At the DFT (PBE) level, the (001) surface of beta-TaNO [P21/c] (10.3 Å film) shows an electron affinity of 5.00 eV.

At the DFT (PBE) level, the (11-20) face of rhombohedral C1 Ge1 Si2 [R3m] (thickness t = 5.2 Å) shows an E_surf of 0.63 J m-2.

According to DFT (PBE), the (100) face of orthorhombic Al2 S1 Se1 [Pmn21] (thickness t = 9.4 Å) has an ionization energy of 5.20 eV.

According to MACE-MPA-0 (machine-learned potential), monoclinic B8 Cr1 Mn1 [C2/m] has a softest optical mode frequency at q = 0 (negative if unstable) of 195.2 cm-1.

At the HSE06@PBE level, the (11-20) face of trigonal lanthanum lutetium oxide [P3m1] (thickness t = 5.6 Å) shows an ionization energy of 5.43 eV.

According to HSE03, a 2D sheet of molybdenum disulfide has a computed largest gap near EF of 1.968 eV and a computed energy gap between occupied and unoccupied states of 1.968 eV.

According to DFT (PBEsol), the (11-20) surface of WMoN2 [P3m1] (4.4 Å film) has a mean NN distance of 1.956 Å, a distance between the top and bottom atomic planes of the slab of 3.164 Å and a closest atom–atom distance of 1.917 Å.

At the DFT (PBEsol) level, a neutral Cs vacancy defect (VCs) in CsGaS2-mC16 (32-site supercell, all Δμ = 0 relative to the elemental phases) (remark: doubtful) shows an energy of formation of 3.93 eV.

At the DFT (PBE) level, WReSe4 [P-1] shows a density of states within about 0.4 eV of the Fermi energy of 0.302 states/eV per atom.

At the DFT (PBE) level, a (100)-cut slab of zirconia (≈9 Å thick, Zr → Ti substitution at the outermost Zr sites) shows an electron affinity of 4.32 eV.

At the DFT (PBE) level, the (110) face of hafnon (hafnium silicate) (thickness t = 11.6 Å) shows an ionization energy of 7.89 eV.

At the r2SCAN+rVV10 level, a 2D sheet of CdCl2-type cobalt chloride [R-3m] (1-layer) shows a maximum atom-resolved spin moment of 2.626 μ_B.

According to DFT (PBE), a neutral Ga-on-Cd antisite defect (GaCd) in rhombohedral Cd2 Ga3 In1 O8 [R-3m] (periodic cell with 28 atoms) has an average outward displacement of the defect's nearest neighbors of -0.216 Å and a maximum host-atom displacement of 0.276 Å.

At the HSE06@PBE level, the (110) face of zinc-blende SiGe (slab thickness 17.6 Å, H-passivated) shows an ionization energy of 4.73 eV.

At the BLYP+D3 level, the (010) surface of BaGa2As2 [P21/c] (19.7 Å film) shows a computed energy gap of 0.93 eV.

At the TPSS level, tetragonal Ag3 Li1 [I4/mmm] shows a density of states within about 0.4 eV of the Fermi energy of 0.278 states/eV per atom.